formula; symmetry; system; theory; remark; result
TiN(001)/amorphous Al₂O₃/TiN(001) with an excess of 5.2 O atoms nm⁻²; -; "Ti atom (bonded to 6 N at 2.11 to 2.17 Å; 4.3 Å into the electrode from the electrode's outer plane) in a stack"; r2SCAN ΔSCF; "atoms' shifts narrowly missed their lab check; one small model of the interface; the stack has a lower, rebuilt form"; "Ti 2p3/2 core-level binding energy referenced to EF and calibrated against one experimental peak 455.04 eV; Ti 2p BE shift vs. the electrode-interior average 0.00 eV"
gaseous W(OH)2Cl2; -; -; ωB97M-V//ωB97X-D3(BJ); strong spin-orbit coupling is left out; singlet–triplet gap (ES − ET) 25.5 kJ/mol
decomposition of surface-bound MoO₂Br₂ to surface-bound MoO₂Br and Br on Mo(110) already carrying 5.3 Br adatoms per nm²; -; 1.12 nm² cell; rev-vdW-DF2; "this method missed its lab check on clean surfaces' barriers; the barrier may be too high, as the path starts above the reactants' lowest state; the layer rearranges into a higher form than its reference, and a lower one may exist"; "transition-state energy relative to the gas-phase reactant -3.12 eV; change in apparent activation energy relative to the clean surface, both measured from the gas phase 2.06 eV"
amorphous In-Ga-Zn oxide (In:Ga:Zn = 2:1:1); -; "O atom (neighbours Ga at 1.86 Å (which has 4 O), Ga at 1.97 Å (5 O), In at 2.11 Å (6 O); 2.4 Å from the defect) at an O vacancy (charge 0; the missing O was bonded to 2 Ga and 1 Zn; nearest metals Zn at 1.5 Å, Ga at 1.6 Å, Ga at 2.3 Å, Ga at 2.5 Å and Ga at 3.4 Å)"; r2SCAN with half a core hole; "such values missed their lab check; a learned potential made the glass"; "O K-edge NEXAFS onset shift referenced to the same atom without the defect -0.58 eV; O K-edge XAS spectral centroid relative to that of the same atom in the absence of the defect -0.37 eV"
non-crystalline Al₂O₃ with 7.2 surface OH groups per square nanometer; -; "HfCl4 adsorbed on a full inhibitor layer of ethanol (bound by EtOH + OH* → C2H5O* + H2O; 5.4 per nm²), less one molecule per cell,, 1.11 nm² cell, gas at 10 Pa"; transition-state theory on optB88-vdW//r2SCAN+rVV10; "not checked against measurements; one patch of a glass that a learned potential made; the slab has a lower form; with estimated vibrations"; log10 θ_mol,eq (fractional, non-reactive) at 250 °C 0.0
wurtzite AlN alloyed with Mg and Si at 16.7% and 16.7% of the cation sites, respectively; -; stress-free, one quasi-random Al32Mg8Si8N48 cell; DFT (LDA); the same calculation in r2SCAN+rVV10 missed its lab check; thickness coupling coefficient kt² 7.9 %
OSiO adsorbate on Mo₃Si(110), Si-terminated; -; -; optB88-vdW//rev-vdW-DF2; the same calculation in rev-vdW-DF2 missed its lab check; formation energy (gas-phase references: H₂O, SiH₄, H₂) -2.65 eV
SrTiO₃ in the perovskite structure with 1 vacant Ti site and 2 vacant O sites for every 4 formula units; -; lowest arrangement found, stress-free, space group Cm, pseudocubic axes a ≤ b ≤ c; DFT (LDA); "the same calculation in r2SCAN+rVV10 missed its lab check; functionals disagree on whether it's polar; the cell is polar, so this may be a frozen ferroelectric's response; omits the quantum motion that keeps real SrTiO3 non-polar"; "a-axis soft-mode frequency 163 1/cm; soft-mode frequency (E ∥ b) 171 1/cm; frequency of the c-polarised soft phonon 62 1/cm; proportion of the ionic dielectric response along a arising from the soft phonon 0.17; soft-mode fraction of the ionic dielectric constant along b 0.22; fractional soft-mode contribution to ε_ion along c 0.49"
non-crystalline HfO₂ with 6.7 surface OH groups per square nanometer; -; "reaction O-H* + Hf(NEtMe)4 → O-Hf(NEtMe)3* + HNEtMe (Hf(NEtMe)4 = tetrakis(ethylmethylamido)hafnium) at a full inhibitor layer of trimethoxy(propyl)silane (bound by Si(nPr)(OMe)3 + H* → SiC5H13O2* + CH4O; 2.5 per nm²), less one molecule per cell,, 1.19 nm² cell, gas at 10 Pa"; transition-state theory on r2SCAN+rVV10; "not checked against measurements; crowded by its periodic images; one patch of a glass that a learned potential made; with estimated vibrations"; "Arrhenius parameter Ea for the rate constant from the adsorbed state at 250 °C 1.22 eV; log10 of the forward prefactor in s⁻¹ at 250 °C, with the adsorbed state as the initial state 10.1; log10 of the rate constant from the adsorbed state in s⁻¹ at 250 °C -1.6"
gas-phase dissociative electron attachment e⁻ + SiCl(OEt) → SiCl + OEt⁻; -; -; CCSD(T)//ωB97X-D3(BJ); not checked against measurements; thermodynamic threshold (T = 0 K) 3.19 eV
surface reaction CH₃CH(CH₃)N* + O* ⟶ CH₃C(CH₃)N* + OH* on the Ni(111) slab; -; -; harmonic transition-state theory on rev-vdW-DF2; this method missed its lab check on barriers; "log10 of the forward rate constant in site⁻¹ s⁻¹ at 200 °C and unit coverages 1.7; log10 of the forward rate constant in site⁻¹ s⁻¹ at 300 °C and unit coverages 3.8; log10 of the forward rate constant in site⁻¹ s⁻¹ at 400 °C and unit coverages 5.2; log10 of the reverse rate coefficient in s⁻¹ per surface site at 300 °C, for unit coverages of the reacting species 3.8"
gas-phase dissociative ionization e⁻ + Si(OMe)3(StBu) → Si(OMe)3⁺ + StBu + 2 e⁻; -; -; r2SCAN-D4//ωB97X-D3(BJ); not checked against measurements; thermodynamic threshold (T = 0 K) 10.06 eV
ZrCl₄ on clean Si(100)-p(2×2) with buckled dimers; -; coverage 0.85 per nm², intact; r2SCAN+rVV10; "partly dissociated, with a bond stretched by over 18%; at best metastable, as a reacted form is lower in r2SCAN+rVV10"; "total Bader charge summed over the adsorbate atoms, net of nuclear charge -0.65 e; adsorption-induced vacuum level shift 0.50 eV"
HCN adsorbed on Si-terminated NbSi2(10-12); -; -; optB88-vdW//rev-vdW-DF2; the same calculation in rev-vdW-DF2 missed its lab check on binding energies; "harmonic Gibbs free energy of adsorption at 10 Pa and 200 °C -0.81 eV; harmonic Gibbs free energy of adsorption at 10 Pa and 300 °C -0.55 eV; harmonic Gibbs free energy of adsorption at 10 Pa and 400 °C -0.28 eV"
O vacancy in amorphous In–Ga–O with a cation ratio In:Ga of 3:1; -; 180-atom sample no. 4, Fermi level at the conduction band minimum, against ½O2; HSE06 (relaxed in HSE06); "a learned potential made the glass; not checked against measurements"; "defect formation energy at the lowest-energy site, q = +2 1.39 eV; defect formation energy at the lowest-energy site, q = 0 2.10 eV"
adsorbate-free Rh(111); -; "C atom (in CO; bonded to O, and to 3 Rh of the surface) of the adsorbed product of the step CoCp(CO)2 → Co(C5H5)(CO)* + CO*, coverage 1.01 per nm²"; r2SCAN ΔSCF on r2SCAN+rVV10 geometries; "its lab check passed, but had no case like this; the product may have lower forms"; C 1s core-level binding energy relative to EF (calibrated against one experimental peak) 285.27 eV
monoclinic ZrO2; P21/c; Hg on Zr's site, net spin 0 μB at charge +2 and 1 μB at charge +1; hybrid DFT (HSE06); the host itself traps this carrier about as well; "(2+/1+) charge transition level above the VBM 0.63 eV; (2+/1+) charge transition level below the CBM 4.66 eV"
amorphous InGaZnO4 (cooled at 3 K/ps); -; "In atom (bonded to 5 O; to 6 O without the defect; 3.93 Å from the defect) at an O vacancy holding two H (charge 0; as two H on metals; the missing O was bonded to 1 In, 1 Ga and 1 Zn; nearest metals Zn at 2.1 Å, In at 2.1 Å, Zn at 2.7 Å, Ga at 3.0 Å and Ga at 3.1 Å)"; LAK on r2SCAN geometries; "such values missed their lab check, which had only other elements; a learned potential made the glass; the sign means little, as η is near 1"; ¹¹⁵In nuclear quadrupole coupling constant (C_Q) -297 MHz
single Ta adatom on clean GaN(10-10); -; unreacted with the surface; DFT-PBEsol; the same calculation in r2SCAN+rVV10 missed its lab check; E_bind vs. free atom (> 0 if bound) 6.54 eV
the intermediate in the aqueous cleavage of the Ge-H bond of GeH(GeH3)2-H (a cluster model of germanium) by OH⁻ with N(CH3)4⁺; -; "3 further explicit waters, etchant at 1 mol/L, its parts already together, direct path with no adduct; at this point: with the bond broken and a new group on the center"; B3LYP-D4/C-PCM; -; "Ge(central)–H(leaving) bond length 3.533 angstrom; interatomic distance between Ge and O in the new bond 1.830 angstrom; ∠(new bond, bond to LG) 39 deg"
Pca2_1 ZrO₂:(Al,Gd) with 3.12% Al and 3.12% Gd on the cation sublattice and 1.56% charge-compensating V_O on the O sublattice; -; stress-free, one quasi-random Zr30AlGdO63 cell, single domain, axis 1 the long one and 3 along the polarization as counted from fluorite; DFT (LDA); not checked against measurements; "piezoelectric strain coefficient d33 -3.7 pm/V; piezoelectric strain coefficient d31 -0.8 pm/V; piezoelectric strain coefficient d32 -2.8 pm/V; piezoelectric strain coefficient d15 -1.2 pm/V; piezoelectric strain coefficient d24 11.8 pm/V; clamped-film piezoelectric coefficient d33,f along c -4.97 pm/V"
third transition state in the aqueous cleavage of the Si-N bond of Si(OH)3-NH2 (a cluster model of silicon nitride) by F⁻; -; "3 further explicit waters, etchant at 1 mol/L, associative path; at this point: H transfer"; ωB97M-V/SMD//B3LYP-D4; -; "Wiberg bond order (WBO) of the silicon–nitrogen bond to the leaving group 0.39; charge of the central Si in Knizia's intrinsic atomic orbital scheme 1.88 e; IAO atomic charge on the departing N atom -0.77 e"
OSG (SiCOH) with a Si-CH₂-Si to Si-O-Si ratio of 1:3 (Si₃₂C₁₆O₄₈H₃₂ cell); -; reaction Si-O + HF → Si-F + H-O of one molecule with one Si-O bond, at one 1.62 Å bond picked as typical, with the attacked Si bonded to 4 O, and the leaving O to 2 Si at an angle of 144° to the bond; transition-state theory on r2SCAN+rVV10; "not checked against measurements; the glass is a bond-switching model; may be several orders of magnitude too high; no tunnelling or back reaction"; "decadic logarithm of the rate coefficient in s⁻¹ for a molecule in the site neighbouring the bond at 25 °C -11.9; base-10 logarithm of the per-bond reaction rate in s⁻¹ under equilibrium with the gas phase (p = 1 bar, T = 25 °C) -11.9"
InAl₇N₈; Cm; Mo(Al), an ordered alloy, on the 4b site with 4 N neighbours at a mean 1.90 Å, with the pure elements as reservoirs; r2SCAN with HSE06 band edges; not checked against measurements; "defect formation energy with EF halfway between the VBM and CBM 4.00 eV; defect charge state q (EF at midgap) 1 e"